DD-PBE0 on HSE06 geometries run on MgO (magnesium monoxide), complex of a magnesium vacancy and sodium on the magnesium site (V(Mg)–Na(Mg)), charge -1, spin 1, about C2v symmetry, nucleus: Mg with 6 O at 2.02 to 2.17 Å, 2.17 Å from the atom with the most spin, mean of 2 alike finished: e²qQ/h for ²⁵Mg = 5.70 MHz, local spin population from Voronoi analysis = 0.010 electrons